DFT results

Compound	Space group	System	Method	Remark	Result
acidic Si–N hydrolysis (cluster: Si(OH)₃-NHBH₂, model for: SiBN, etchant: aq. H₃O⁺)	-	3 additional explicit water molecules, 1 M etchant, associative mechanism	PBE0-D3(BJ)/SMD//B3LYP-D4	this method missed its lab check; the change with temperature is unreliable; probably too high, as the hydronium must stay beside the bond; ωB97M-V's Si-N barriers are far below those from measured etch rates	log10 of the per-bond transition state theory rate in s⁻¹ at 80 °C in 1 M etchant -2.6; log10 of the per-bond transition state theory rate in s⁻¹ at 160 °C in 1 M etchant -1.3
bare molybdenum(110)	-	reaction phenol → OPh* + H* (by O-H scission), 1.12 nm² slab cell, gas phase at 10 Pa	transition-state theory on rev-vdW-DF2//r2SCAN+rVV10	this method missed its lab check on sticking probabilities	log10 of the site-normalized net reaction rate in s⁻¹ at 150 °C, with competing channels neglected 4.4; log10 of the site-normalized net reaction rate in s⁻¹ at 250 °C, with competing channels neglected 4.4; log10 of the site-normalized net reaction rate in s⁻¹ at 350 °C, with competing channels neglected 4.3; log10 of the site-normalized net reaction rate in s⁻¹ at 450 °C, with competing channels neglected 4.3
amorphous indium zinc oxide with an atomic In:Zn ratio of 1:1	-	O atom (bonded to 3 In and 1 Zn at 2.04 to 2.15 Å), defect-free, melt-quenched sample 1	LAK on r2SCAN geometries	such values missed their lab check; a learned potential made the glass	nuclear quadrupole coupling constant C_Q of ¹⁷O 0.92 MHz
reactant complex of the gas-phase oxidative addition Ru(dmbd)(CO)2 + NH3 → RuH(dmbd)(NH2)(CO)2	-	singlet; dmbd: 2,3-dimethylbutadiene	PW6B95-D3(BJ)//ωB97X-D3(BJ)	not checked against measurements	H_rel (298 K, separated reactants as zero) -92.2 kJ/mol
gas-phase dissociative ionization e⁻ + As(OEt) → As + OEt⁺ (rearranged) + 2 e⁻	-	-	PBE0-D3(BJ)//ωB97X-D3(BJ)	not checked against measurements	thermochemical threshold Eth(0 K) 9.02 eV
monoclinic hafnium oxide	P2₁/c	Hᵢ defect, M_tot = 1 μ_B at q = 0, M_tot = 0 μ_B at q = -1	DD-r2SCAN	one charge is never the lowest (negative U)	mass-weighted structural difference ΔQ = (Σ mi ΔR_i²)^½ between charge states 0 and -1 3.62 amu^½ Å; maximum atomic displacement between charge states 0 and -1 0.56 Å
β-Si₃N₄(0001) slab terminated by 6.0 NH₂ and 6.0 NH per square nanometer of surface	-	Cl atom (bonded to Hf; accepting an H bond from N; one of 3 alike) of intact adsorbed HfCl4, adsorbed at a surface density of 0.67 × 10¹⁴ per cm²	PBEsol ΔSCF on r2SCAN+rVV10 geometries	its lab check passed, but had no case like this	Cl 2p3/2 core ionization energy (relative to the vacuum level of the surface with no adsorbate, calibrated using one experimental peak) 203.50 eV
Pca2_1 ZrO₂:Ge (6.25% of cation sites) with the dopants placed in successive adjacent cation planes perpendicular to the polar phase's c axis	-	variable-cell relaxation to zero stress, Zr₃₀Ge₂O₆₄ supercell	HSE06	not checked against measurements	direction-averaged optical permittivity 4.62
amorphous Ta2O5 with 4.7 OH per nm²	-	reaction [C4H9O3P]H* + MoCl5 → [C4H9O3P]MoCl4* + HCl at a full inhibitor layer of butylphosphonic acid (bound by BuPO3H2 + OH* → PC4H10O3* + H2O; 4.7 per nm²), less one molecule per cell,, 1.27 nm² cell, gas at 10 Pa	transition-state theory on optB88-vdW//r2SCAN+rVV10	not checked against measurements; from a constrained structure, not a true saddle; one patch of a glass that a learned potential made; the products lie above the transition state; the reference layer relaxed to a lower form; the slab has a lower form; with estimated vibrations	Arrhenius activation energy of the reaction from the adsorbed state at 400 °C 0.47 eV; log10 of the surface reaction rate constant relative to the adsorbed state, k in s⁻¹, T = 400 °C 9.7; log10 of the reaction probability at 400 °C -0.1
amorphous In-Zn oxide (In:Zn = 1:5)	-	Zn atom (bonded to 4 O at 1.93 to 2.02 Å), defect-free, quenched sample 2	LAK on r2SCAN geometries	such values missed their lab check; a learned potential made the glass	⁶⁷Zn C_Q -19.5 MHz
adsorbate-free Cu₂O(111)	-	ordered monolayer of the sulfonic acid C18H38O3S (R-SO3H → RSO3* + H*, R = octadecyl, H* on a surface anion)	r2SCAN+rVV10 on rev-vdW-DF2 geometries	not checked against measurements; a non-stoichiometric surface may be more stable; a small difference, which magnifies errors; at one density or more, not every molecule is bonded to the surface; at one density or more, protons moved, so the layer isn't quite the equation's product; at one density or more, includes a rearrangement of the surface	reaction energy per additional molecule as coverage goes from 3.23 to 4.84 nm⁻² (negative if favourable) -2.4 eV
the gas-phase dissociation Si2H5(NiPr2) → SiH3SiHN(CH(CH3)2)2 + H	-	parent molecule: (diisopropylamino)disilane	PBE0-D3(BJ)//ωB97X-D3(BJ)	not checked against measurements	bond strength (BDE, 0 K) 3.41 eV
a-InGaZnO₄ at a low density of 5.24 g/cm³	-	O atom (bonded to 1 In, 1 Ga and 1 Zn; 3.16 Å from the defect) at interstitial H (charge -1; as H on metal; nearest metals Zn at 1.6 Å, Zn at 1.7 Å, Ga at 2.7 Å, Zn at 3.1 Å and In at 3.1 Å)	r²SCAN	not checked against measurements; a learned potential made the glass; usually not the lowest form at this charge; without the cell's charged background, about 0.2 eV higher per unit of positive charge; with the core hole its sign may differ	initial-state contribution to the O 1s binding energy shift from the average over O atoms in the defect-free film -0.62 eV; O 1s BE shift (initial state only, same atom, defective minus pristine) 0.05 eV
F at the coincidence-site-lattice interface Rh(111)/bcc Ta(110)	-	substituted for Rh at a distance of 0.5 Å from the interface, solute areal density 1/(0.75 nm²), lattice-matched with 6:5 surface cells at a relative rotation of 19.5°, Ta lattice strained -0.4% and -2.4%	r²SCAN	not checked against measurements; an idealized interface, with no sites tried inside the Ta	segregation energy from substitutional solution in bulk rhodium (negative when the solute is bound) -1.47 eV
wurtzite AlN:Hf with 6.25% cation-site substitution and 2.08% of cation sites vacant for charge compensation	-	(0001)-oriented film at 0% biaxial strain, single Al₄₄Hf₃N₄₈ special quasirandom structure, monodomain	GGA-PBEsol	not checked against measurements	piezoelectric stress constant e33 1.80 C/m²; piezoelectric stress constant e31 -0.60 C/m²; piezoelectric stress constant e15 -0.35 C/m²; clamped-film piezoelectric coefficient e31,f -1.26 C/m²
gaseous HfH4	-	name: hafnium tetrahydride	binary-encounter-Bethe (BEB) theory on Hartree-Fock orbitals with an ωB97M-V threshold	not checked against measurements; Hartree-Fock's electronic state may differ from DFT's	Maxwellian-averaged ionization rate coefficient at an electron temperature of 2 eV 2.5e-16 m³/s; Maxwellian-averaged ionization rate coefficient at an electron temperature of 3 eV 2.1e-15 m³/s; Maxwellian-averaged ionization rate coefficient at an electron temperature of 5 eV 1.3e-14 m³/s; Maxwellian-averaged ionization rate coefficient at an electron temperature of 10 eV 6.1e-14 m³/s
H_i in a-In-Ga-Zn-O (In:Ga:Zn = 1:1:2)	-	EF at CBM, ½H₂ as reference state, 162-atom structure no. 2	HSE06	a learned potential made the glass; the activation energy is too high, to judge by measurements	formation energy of the most stable site plus percolation barrier for migration, charge +1 0.35 eV
two-atom system of uncharged Cu and La in free space	-	lowest electronic state found, relative to the separated-atom limit	scalar-relativistic ωB97M-V	not checked against measurements	E_int at R = 2.2 Å -0.842 eV
amorphous Al₂O₃ with 7.2 OH per 100 Å² of surface	-	reaction [C3H4F3S]* + MoCl5 → Cl* + [C3H4F3S]MoCl4 at a full inhibitor layer of CF3C2H4SH (bound by CF3C2H4SH + OH* → C3H4SF3* + H2O; 2.7 per nm²), less one molecule per cell,, supercell area of 1.11 nm²	optB88-vdW//r2SCAN+rVV10	not checked against measurements; one patch of a glass that a learned potential made; the slab has a lower form	net reaction energy with reactants and products at infinite separation -0.45 eV
SiICH₂CHCH₂* dissociation to CH₂CHCH₂* + SiI* on CoSi₂(111)-Si	-	-	optB88-vdW//rev-vdW-DF2	the same calculation in rev-vdW-DF2 missed its lab check	activation energy (Ea) relative to the adsorbed reactant state 1.20 eV
[12̄10] symmetric tilt grain boundary with boundary plane (505̄2) in hcp Ru	-	-	PBEsol + Landauer transport	the same calculation in r2SCAN missed its lab check	RA 0.772 fΩ m²; average electron reflection coefficient 53.2 %; ballistic Landauer conductance per unit area 0.6883 ×10¹⁵ S/m²
bare Al(111)	-	surface Al atom (bonded to 6 Al, and to 2 O of the adsorbate; 0.2 Å above the adsorbate-free surface's top heavy atom) beside reacted O3 (split into 3 × O (on Al)), coverage 0.91 per nm²	r2SCAN ΔSCF on r2SCAN+rVV10 geometries	its lab check passed, but had no case like this; other products may be lower	binding energy Eb of the aluminum 2p3/2 level with respect to the Fermi energy after calibration to one experimental line 73.58 eV; ΔEB(Al 2p3/2) relative to the substrate line 0.93 eV; Al 2p3/2 BE shift from the substrate line (initial-state part only) 0.52 eV; final-state term of ΔEB(Al 2p3/2) relative to the substrate peak 0.41 eV
the aqueous cleavage of the Al-O bond of Al(OH)2(H2O)-OSi(OH)3 (a cluster model of a silicate of Al) by HCl	-	3 further explicit waters, etchant at 1 mol/L, its parts already together, a path on which the metal first binds the new group	PBE0-D3(BJ)/SMD//B3LYP-D4	this method missed its lab check; the metal has fewer neighbors than in many solids, so may react far more easily than its film; the metal may hold too few waters; ωB97M-V's barriers on metals are below measured ones; forms with a further bridge, which can be much lower, were left out	Gibbs energy of activation at 25 °C taken as the largest increase from the reactants or any preceding minimum 50.4 kJ/mol; base-10 logarithm of the per-bond Eyring rate in s⁻¹ at 25 °C and a pre-associated etchant concentration of 1 mol L⁻¹ 4.0
wurtzite Al0.75Sc0.25N with As on 2.08% of the anion sites	-	stress-free, one quasi-random Al36Sc12N47As cell	r2SCAN+rVV10	-	open-circuit longitudinal sound velocity along the c axis 9.30 km s⁻¹
intermediate in the aqueous cleavage of the Si-N bond of Si(OH)3-NH2 (a cluster model of silicon nitride) by HF2⁻ with NH4⁺	-	3 further explicit waters, etchant at 1 mol/L, its parts already together, associative path; at this point: adduct	ωB97M-V/SMD//B3LYP-D4	-	Si-N Wiberg bond order (bond to the leaving group) 0.41; intrinsic atomic orbital partial charge on the central silicon atom 1.90 e; net atomic charge of the leaving N from IAO population analysis -0.77 e; Si-F Wiberg bond order (new bond) 0.51
SbO + O⁺ + 2e⁻ channel in the electron ionization of gas-phase SbO₂	-	-	B2GP-PLYP-D3(BJ)//ωB97X-D3(BJ)	not checked against measurements	thermochemical threshold Eth(0 K) 16.53 eV
gas-phase dissociative electron attachment e⁻ + SnEt2 → SnEt + C2H5⁻	-	-	r2SCAN-D4//ωB97X-D3(BJ)	not checked against measurements	thermochemical threshold Eth(0 K) 2.37 eV
gaseous SiCl3OCH(CH2N(CH3)2)(CH3)	-	10 Pa partial pressure, N₂ buffer gas at 100 Pa	unimolecular rate theory on r2SCAN-D4//PBE0-D3(BJ)	the same calculation in ωB97M-V missed its lab check on main-group rates; faster routes may be missing	log10 k_uni (k_uni in s⁻¹, summed over all one-step decomposition channels) at 100 °C -15.1; log10 k_uni (k_uni in s⁻¹, summed over all one-step decomposition channels) at 200 °C -8.8; log10 k_uni (k_uni in s⁻¹, summed over all one-step decomposition channels) at 300 °C -4.7; log10 k_uni (k_uni in s⁻¹, summed over all one-step decomposition channels) at 400 °C -1.3; temperature where the summed rate of all one-step unimolecular decomposition channels equals 0.01 s⁻¹ 380 °C
gaseous BCl2(OtBu)	-	name: (tert-butoxy)dichloroborane	r2SCAN-D4//ωB97X-D3(BJ)	not checked against measurements; the ion is at best metastable; a dipole-bound anion wouldn't show in this basis	AEA -0.10 eV
polar orthorhombic (Pca21) Hf₀.₅Zr₀.₅O₂ with Lu on 6.25% of the cation sites and compensating vacancies on 1.56% of the O sites	-	Hf₁₅Zr₁₅Lu₂O₆₃ SQS (one configuration), (001) film, in-plane strain +2% biaxial, single domain, long axis labelled 1, polarization axis labelled 3 with its sense taken from the fluorite parent	LDA	not checked against measurements	second-order elastic constant C44 82 GPa; second-order elastic constant C55 76 GPa; second-order elastic constant C66 106 GPa
gas-phase reaction Ti(OMe)4(py) → Ti(OMe)4 + pyridine	-	py: pyridine	a collision-limit estimate on ωB97M(2)//PBE0-D3(BJ)	not checked against measurements	maximum possible log10 k∞ at 200 °C, k∞ in s⁻¹ 12.7
SiO₂ (amorphous, surface OH: 4.1 nm⁻²)	-	band of the Si-O stretch of OH bonded to Si (mixed with the motion of the slab's own bonds; the higher in wavenumber of 2 such; one mode per cell) at the reacting site before the step O-H* + Si(nPr)Cl3 → O-Si(nPr)Cl2* + HCl, simulation cell of 1.5 nm²	rev-vdW-DF2	such values missed their lab check in r2SCAN+rVV10; one small patch, and a learned potential made the glass	ω_harm 933 cm-1